Computed values

Ga on N's site in wurtzite GaN (P63mc) (charge +1, spin 3/2, about C3v symmetry, nucleus: N with 4 Ga at 1.92 to 1.95 Å, 3.23 Å from the atom with the most spin, mean of 3 alike) was studied in HSE06, where its ¹⁴N isotropic hyperfine coupling constant equals 5.62 MHz, its ¹⁴N anisotropic hyperfine constant b (A∥ = a + 2b) equals 1.39 MHz, its quadrupolar coupling constant CQ for nitrogen-14 equals 0.58 MHz, its electric field gradient asymmetry parameter equals 0.11, its ∫(ρ↑ − ρ↓) dV over the atom's Voronoi cell equals 0.081 electrons and its net s-electron spin within the atom's projector augmented-wave sphere equals 0.006 electrons.
A vacancy of N in beta-Si3N4 (P63/m) (charge -2, spin 1/2, on the N site with 3 Si at a mean 1.74 Å, about Cs symmetry, nucleus: N with 3 Si at 1.73 to 1.74 Å, 3.4 Å from the atom with the most spin, mean of 2 alike) was studied in DD-PBE0 on HSE06 geometries, where its ¹⁴N isotropic hyperfine coupling constant equals 2.77 MHz, its ¹⁴N anisotropic hyperfine constant b (A∥ = a + 2b) equals 0.61 MHz, its quadrupolar coupling constant CQ for nitrogen-14 equals -2.34 MHz and its ∫(ρ↑ − ρ↓) dV over the atom's Voronoi cell equals 0.018 electrons.
A native Al interstitial in AlN (charge 0, spin 1/2, about Cs symmetry, nucleus: N with 4 Al at 1.87 to 1.89 Å, 1.89 Å from the atom with the most spin) was studied in PBEsol on HSE06 geometries, where its ¹⁴N isotropic hyperfine coupling constant equals 25.0 MHz, its ¹⁴N anisotropic hyperfine constant b (A∥ = a + 2b) equals 1.73 MHz, its quadrupolar coupling constant CQ for nitrogen-14 equals 0.41 MHz and its ∫(ρ↑ − ρ↓) dV over the atom's Voronoi cell equals 0.048 electrons.